fluorite HfH2 in Fm-3m by GGA-PBE => lowest optical phonon at the zone centre (negative if imaginary) 1067 cm⁻¹
hafnium disilicide in I4/mmm, tetragonal by GGA-PBE => lowest optical phonon at the zone centre (negative if imaginary) 162.1 cm⁻¹
MnCoNi<sub>6</sub> in R-3m, rhombohedral by MACE-MPA-0 (machine-learned potential) => lowest optical phonon at the zone centre (negative if imaginary) 94.43 cm⁻¹
TiWRuNi in P4mm, tetragonal by PET-OMat-S (machine-learned potential) => lowest optical phonon at the zone centre (negative if imaginary) 136.6 cm⁻¹
Ti<sub>3</sub>NiSi<sub>8</sub> in Pm-3m, cubic by DFT-LDA => lowest optical phonon at the zone centre (negative if imaginary) -71.78 cm⁻¹
LiCuBr<sub>2</sub> in P-4m2, tetragonal, under biaxial strain of +1.5% in the (001) plane by PBE+D3(BJ) => lowest optical phonon at the zone centre (negative if imaginary) 72.44 cm⁻¹, mean electronic relative permittivity 4.116, long-wavelength refractive index (mean over directions) 2.029
cubic lanthanum dihydride by r²SCAN => lowest optical phonon at the zone centre (negative if imaginary) 803.7 cm⁻¹
LiMgAgSn in F-43m, cubic by PET-MAD-S 1.6 (machine-learned potential) => lowest optical phonon at the zone centre (negative if imaginary) 114.3 cm⁻¹
Na<sub>2</sub>La<sub>2</sub>O<sub>3</sub>Se in Imm2, orthorhombic by MACE-MPA-0 (machine-learned potential) => lowest optical phonon at the zone centre (negative if imaginary) 56.80 cm⁻¹
In<sub>2</sub>Ga<sub>4</sub>PAs<sub>5</sub> in Pm, monoclinic by PET-MAD-S 1.6 (machine-learned potential) => lowest optical phonon at the zone centre (negative if imaginary) 46.64 cm⁻¹
CdAl2SnO6 in P-3m1 by rev-vdW-DF2 => lowest optical phonon at the zone centre (negative if imaginary) 53.16 cm⁻¹
strontium digallide in P6/mmm, hexagonal by PET-OMAD-S (machine-learned potential) => lowest optical phonon at the zone centre (negative if imaginary) 80.76 cm⁻¹
B2 ScRu in Pm-3m, cubic, under biaxial strain of +1% in the (111) plane by GGA-PBEsol => lowest optical phonon at the zone centre (negative if imaginary) 213.7 cm⁻¹
ordered Si<sub>0.25</sub>Ge<sub>0.75</sub>C in P-43m, cubic by GGA-PBEsol => lowest optical phonon at the zone centre (negative if imaginary) 209.7 cm⁻¹, mean electronic relative permittivity 7.781, long-wavelength refractive index (mean over directions) 2.789, birefringence (extraordinary less ordinary index) 0.000
SiGe in R-3m, +1% biaxial strain in the (10-10) plane by GFN1-xTB (tight binding) => lowest optical phonon at the zone centre (negative if imaginary) 71.70 cm⁻¹
Ca<sub>2</sub>InSb in Amm2, orthorhombic by PET-OMAD-S (machine-learned potential) => lowest optical phonon at the zone centre (negative if imaginary) 57.64 cm⁻¹
HgMnSeTe in P3m1, trigonal by MACE-MPA-0 (machine-learned potential) => lowest optical phonon at the zone centre (negative if imaginary) 34.18 cm⁻¹
cubic perovskite PbMoO3 in Pm-3m by GGA-PBEsol => lowest optical phonon at the zone centre (negative if imaginary) 41.23 cm⁻¹
ordered Sn<sub>0.5</sub>Ge<sub>0.5</sub>O<sub>2</sub> in Cmmm, orthorhombic, under biaxial strain of +1% in the (001) plane by PBE+D3(BJ) => lowest optical phonon at the zone centre (negative if imaginary) 114.3 cm⁻¹
Ga3Te4 in Fd-3m by r²SCAN => lowest optical phonon at the zone centre (negative if imaginary) 23.99 cm⁻¹
Pd<sub>3</sub>PtNi<sub>8</sub> in C2/m, monoclinic by EAM (force field) => lowest optical phonon at the zone centre (negative if imaginary) 71.64 cm⁻¹
InAlNSb in Cm by PET-MAD-S 1.6 (machine-learned potential) => lowest optical phonon at the zone centre (negative if imaginary) 30.63 cm⁻¹
ordered LiGa<sub>0.5</sub>In<sub>0.5</sub>I<sub>3</sub> in Fm-3m, cubic by PET-OMat-S (machine-learned potential) => lowest optical phonon at the zone centre (negative if imaginary) -129.1 cm⁻¹
HgZn<sub>2</sub>SeTe<sub>2</sub> in I-4m2, tetragonal by PBEsol+D3(BJ) => lowest optical phonon at the zone centre (negative if imaginary) 16.73 cm⁻¹